{"compound": "amorphous SiO₂ bearing 4.1 OH groups per square nanometer", "system": "C atom (in a molecule with no bond to the surface; bonded to H and 2 N) of intact adsorbed imidazole, at a coverage of 0.69/nm²", "method": "r2SCAN on r2SCAN+rVV10 geometries", "remark": "one small patch, and a learned potential made the glass; the surface is metastable, as it has a lower form", "ground-state q_Bader(C) [e]": 1.05, "Bader charge on C in the core-hole state, including the charge of the hole [e]": -0.20, "adsorbate's uptake of Bader electrons in response to core ionisation (overstates the charge transfer)": 0.09}